Simulation summary

* TaRhO$_{4}$ in I4$_{1}$md, no. 109, (110) slab, d$_{slab}$ = 7.1 Å: DFT (r2SCAN) average nearest-neighbor distance 1.922 angstrom, separation of the film's two opposite outermost atomic planes 6.657 angstrom, smallest interatomic separation 1.854 angstrom
* PdCoGe$_{2}$ in P2$_{1}$, no. 4, (001) slab, d$_{slab}$ = 9.7 Å: DFT-PBEsol average nearest-neighbor distance 2.408 angstrom, separation of the film's two opposite outermost atomic planes 7.897 angstrom, smallest interatomic separation 2.333 angstrom
* CoIrSi$_{2}$ in P2$_{1}$, no. 4, (100) slab, d$_{slab}$ = 9.2 Å: DFT-PBE average nearest-neighbor distance 2.321 angstrom, separation of the film's two opposite outermost atomic planes 8.192 angstrom, smallest interatomic separation 2.272 angstrom
* CsCl-type CsI, (110) slab, d$_{slab}$ = 13.2 Å: DFT-PBE average nearest-neighbor distance 3.985 angstrom, separation of the film's two opposite outermost atomic planes 9.877 angstrom, smallest interatomic separation 3.963 angstrom